First-principles data

InOBr (space group Pmmn)
functional: r²SCAN+rVV10 shifted to the HSE06 gap
n<sub>∞</sub>: 1.97
ion-clamped dielectric constant: 3.87
refractive index at a wavelength of 589 nm: 2.02
static electronic birefringence: 0.172
Δn(589 nm): 0.192
Abbe number V<sub>d</sub>: 23

UHBr<sub>6</sub> (space group No. 2)
functional: r²SCAN+rVV10 shifted to the HSE06 gap
n<sub>∞</sub>: 2.01
ion-clamped dielectric constant: 4.06
refractive index at a wavelength of 589 nm: 2.11
static electronic birefringence: 0.254
Δn(589 nm): 0.294
Abbe number V<sub>d</sub>: 13

Cs2BiCuBr6 (space group Fm-3m)
functional: r²SCAN+rVV10 shifted to the HSE06 gap
n<sub>∞</sub>: 2.28
ion-clamped dielectric constant: 5.18
refractive index at a wavelength of 589 nm: 2.54
photon energy at which the direct absorption coefficient reaches 1 μm⁻¹: 2.83 eV
computed absorption onset relative to the band gap: 1.22 eV
photon energy at which the direct absorption coefficient reaches 10 μm⁻¹: 2.88 eV

RaRuTeO<sub>6</sub> (space group No. 149)
functional: r²SCAN shifted to the HSE06 gap
n<sub>∞</sub>: 2.06
ion-clamped dielectric constant: 4.24
refractive index at a wavelength of 589 nm: 2.34
static electronic birefringence: 0.207
Δn(589 nm): 0.541
photon energy at which the direct absorption coefficient reaches 1 μm⁻¹: 2.26 eV

C<sub>14</sub>H<sub>10</sub>ClN<sub>3</sub>S (space group No. 2)
functional: r²SCAN+rVV10 shifted to the HSE06 gap
n<sub>∞</sub>: 1.82
ion-clamped dielectric constant: 3.31
refractive index at a wavelength of 589 nm: 1.88
static electronic birefringence: 0.296
Δn(589 nm): 0.335
Abbe number V<sub>d</sub>: 20

AlN (space group P42/mnm)
functional: r²SCAN shifted to the HSE06 gap
n<sub>∞</sub>: 1.97
ion-clamped dielectric constant: 3.87
refractive index at a wavelength of 589 nm: 2.00
static electronic birefringence: 0.021
Δn(589 nm): 0.024
Abbe number V<sub>d</sub>: 44
measured: AlN (P63mc): electronic permittivity = 4.6; AlN (wurtzite, P63mc): refractive index = 2.15 (300 K, infrared)

PbPtPuO<sub>6</sub> (space group No. 163)
functional: r²SCAN shifted to the HSE06 gap
n<sub>∞</sub>: 2.38
ion-clamped dielectric constant: 5.68
refractive index at a wavelength of 589 nm: 2.50
static electronic birefringence: 0.150
Δn(589 nm): 0.172
Abbe number V<sub>d</sub>: 15

NpBr<sub>4</sub> (space group No. 13)
functional: r²SCAN+rVV10 shifted to the HSE06 gap
n<sub>∞</sub>: 1.99
ion-clamped dielectric constant: 3.98
refractive index at a wavelength of 589 nm: 2.12
static electronic birefringence: 0.118
Δn(589 nm): 0.169
photon energy at which the direct absorption coefficient reaches 1 μm⁻¹: 2.42 eV

Tl<sub>3</sub>As<sub>2</sub>Br<sub>9</sub> (space group No. 8)
functional: r²SCAN+rVV10 shifted to the HSE06 gap
n<sub>∞</sub>: 2.45
ion-clamped dielectric constant: 6.00
refractive index at a wavelength of 589 nm: 2.71
static electronic birefringence: 0.015
Δn(589 nm): 0.038
photon energy at which the direct absorption coefficient reaches 1 μm⁻¹: 2.58 eV

CaZr4O9 (space group C2/m)
functional: r²SCAN shifted to the HSE06 gap
n<sub>∞</sub>: 2.06
ion-clamped dielectric constant: 4.23
refractive index at a wavelength of 589 nm: 2.10
static electronic birefringence: 0.076
Δn(589 nm): 0.083
Abbe number V<sub>d</sub>: 38

Cs<sub>2</sub>GdScS<sub>4</sub> (space group No. 164)
functional: r²SCAN+rVV10 shifted to the HSE06 gap
n<sub>∞</sub>: 2.26
ion-clamped dielectric constant: 5.09
refractive index at a wavelength of 589 nm: 2.38
static electronic birefringence: 0.079
Δn(589 nm): 0.107
Abbe number V<sub>d</sub>: 12

Zn<sub>3</sub>GaB<sub>6</sub>PO<sub>12</sub> (space group No. 160)
functional: r²SCAN shifted to the HSE06 gap
n<sub>∞</sub>: 1.84
ion-clamped dielectric constant: 3.40
refractive index at a wavelength of 589 nm: 1.87
static electronic birefringence: 0.023
Δn(589 nm): 0.026
Abbe number V<sub>d</sub>: 46

C22H17P (space group P21)
functional: r²SCAN+rVV10 shifted to the HSE06 gap
n<sub>∞</sub>: 2.00
ion-clamped dielectric constant: 4.00
refractive index at a wavelength of 589 nm: 2.22
static electronic birefringence: 0.431
Δn(589 nm): 0.812
photon energy at which the direct absorption coefficient reaches 1 μm⁻¹: 2.61 eV

Li<sub>4</sub>SmY<sub>3</sub>S<sub>8</sub> (space group No. 166)
functional: r²SCAN shifted to the HSE06 gap
n<sub>∞</sub>: 2.32
ion-clamped dielectric constant: 5.39
refractive index at a wavelength of 589 nm: 2.44
static electronic birefringence: 0.090
Δn(589 nm): 0.109
Abbe number V<sub>d</sub>: 15

NaP<sub>7</sub> (space group No. 142)
functional: r²SCAN shifted to the HSE06 gap
n<sub>∞</sub>: 2.69
ion-clamped dielectric constant: 7.22
refractive index at a wavelength of 589 nm: 2.98
static electronic birefringence: 0.308
Δn(589 nm): 0.473
photon energy at which the direct absorption coefficient reaches 1 μm⁻¹: 2.58 eV

NaAgCl<sub>4</sub> (space group No. 14)
functional: r²SCAN+rVV10 shifted to the HSE06 gap
n<sub>∞</sub>: 2.26
ion-clamped dielectric constant: 5.09
refractive index at a wavelength of 589 nm: 3.07
static electronic birefringence: 0.349
Δn(589 nm): 0.538
photon energy at which the direct absorption coefficient reaches 1 μm⁻¹: 2.08 eV